Calculated properties

At the HISS level, Y2NBi [P4/nmm] shows a cell volume per atom of 23.2 Å^3/atom.

At the TM level, BeCd3STe3 [R3m] shows a cell volume per atom of 28.7 Å^3/atom.